First-principles data

When the junction between MgS1−xSex (x = 0.1875) and InxAl1−xAs (x = 0.25), (110) orientation, at the in-plane lattice constant of GaAs is calculated with HSE06 + SOC (remark: this method failed a lab check: barrier for electrons), the conduction band offset of the second layer with respect to the first layer is -0.176 eV.

When Ni3Si deposited on Si(111), with C segregated at the interface is calculated with r²SCAN, the interface energy is 0.81 J/m^2.

We ran r²SCAN+rVV10 with HSE06 band edges on tetragonal MgH2(100)/cubic ZrO2(111) and found that its valence band offset of the film with respect to the substrate is 0.52 eV and its conduction band offset of the film with respect to the substrate is 0.41 eV.

We ran r²SCAN+rVV10 with HSE06 band edges on SiC(110) (F-43m)/tetragonal PbTiO3(100) and found that its valence band offset of the film with respect to the substrate is 1.32 eV and its conduction band offset of the film with respect to the substrate is 0.69 eV.

When LaGa2 on InAlP2(110) is calculated with r²SCAN, the interface energy is 0.26 J/m^2.

We ran r²SCAN+rVV10 with HSE06 band edges on cubic MgAl2O4(100)/cubic AgCl(100) and found that its valence band offset of the film with respect to the substrate is -1.75 eV and its conduction band offset of the film with respect to the substrate is 3.16 eV.

We ran HSE06 on Mo impurity on the Ni site at the interface between NiSi0.5Ge0.5(010) and Si0.5Ge0.5(001) (1.62×10¹⁴/cm²) (remark: an idealized interface; the same calculation in r2SCAN failed its lab check) and found that its E(solute at interface) − E(solute in bulk NiSi0.5Ge0.5) is -0.30 eV and its n-type SBH modulation by the interfacial dopant, relative to the undoped contact is 0.04 eV.

We ran r²SCAN+rVV10 with HSE06 band edges on RuAl(110) on HfO2(111) (baddeleyite structure) and found that its Schottky barrier height for electrons is 2.03 eV.

We ran r²SCAN on H interstitial at the C49-TiSi2(010)/Si(001) interface (0.84×10¹⁴/cm²) (remark: another sort of site lies lower; an idealized interface; this method failed its lab check) and found that its n-type SBH modulation by the interfacial dopant, relative to the undoped contact is 0.05 eV.

When Ag(111) on Nb2C(01−11) (anti-CdI2 structure) is calculated with r²SCAN+rVV10, the separation work is 2.42 J/m^2, the work of adhesion (limited to the metal's work of cohesion) is 2.42 J/m^2, the wetting angle θ is 17 deg and the interface spacing is 2.36 Å.

When Sr3Be on an Al2O3 substrate is calculated with r²SCAN (remark: a learned potential made the glass), the Φm of the separated electrode is 2.614 eV.

We ran r²SCAN with HSE06 band edges on NbO deposited on InAlAs2(110) (remark: this method failed its lab check) and found that its Schottky barrier height for electrons is 0.75 eV and its Schottky barrier height for holes is 0.61 eV.

We ran r²SCAN+rVV10 on Co(0001) bonded to TaN-terminated ε-TaN-structured TaN(11−21) (remark: this method failed its lab check) and found that its separation work is 3.44 J/m^2, its work of adhesion (limited to the metal's work of cohesion) is 3.44 J/m^2 and its wetting angle θ is 69 deg.

When rhombohedral CaSnF6(01-12)/hexagonal CaP(10-10) is calculated with r²SCAN+rVV10, the ideal work of separation (W_sep) is 1.37 J/m^2, the shortest nearest-neighbor distance across the interface is 2.13 Å and the interface dipole barrier is 0.34 eV.

When Sn(100) bonded to β-gallia-structured Al2O3(100) is calculated with r²SCAN+rVV10 with HSE06 band edges, the Schottky barrier height for electrons is 2.77 eV.

When a β′-TaRu(110)/rhombohedral RbLaO2(10-14) Schottky contact is calculated with r²SCAN+rVV10 with HSE06 band edges (remark: this method failed a lab check: a barrier's change between two metals on one substrate), the Schottky barrier height for electrons is 0.92 eV and the Schottky barrier height for holes is 3.82 eV.

When Zn0.6875Mg0.3125S0.125Se0.875/Zn0.625Cd0.375S0.8125Se0.1875 on ZnSe(110) is calculated with HSE06 + SOC, the conduction band offset of the second layer with respect to the first layer is -0.409 eV, the valence band offset of the first layer with respect to the second layer is 0.183 eV, the calculated band gap of the first layer is 2.680 eV and the calculated band gap of the second layer is 2.454 eV.

When hexagonal InN(0001)A/tetragonal TlInTe2(110) is calculated with r²SCAN+rVV10 with HSE06 band edges, the valence band offset of the film with respect to the substrate is -1.31 eV and the conduction band offset of the film with respect to the substrate is -1.53 eV.

When Pt3Cu on an Al2O3 substrate is calculated with r²SCAN with HSE06 band edges (remark: a learned potential made the glass; doubtful), the Schottky barrier height for holes is 3.137 eV.

When rhombohedral B13C2(01-12)/cubic CrN(100) is calculated with r²SCAN+rVV10, the shortest nearest-neighbor distance across the interface is 1.46 Å and the interface dipole barrier is 1.39 eV.

We ran r²SCAN+rVV10 on Pnma TiSi(110) on C2/m Ga4GeO8(001) (remark: this method failed a lab check: work of separation) and found that its ideal work of separation (W_sep) is 1.90 J/m^2.

When C-type Gd2O3(110)/cubic Li2Se(110) is calculated with r²SCAN+rVV10, the ideal work of separation (W_sep) is 1.09 J/m^2, the shortest nearest-neighbor distance across the interface is 1.80 Å and the interface dipole barrier is -1.90 eV.

We ran r²SCAN+rVV10 with HSE06 band edges on monoclinic LuNbO4(010)/ferroelectric orthorhombic HfO2(100) and found that its valence band offset of the film with respect to the substrate is -0.23 eV and its conduction band offset of the film with respect to the substrate is -1.07 eV.

When V(110) on KTaO3(110) (cubic perovskite structure) is calculated with r²SCAN+rVV10 (remark: the interface didn't stay intact), the interface spacing is 1.09 Å.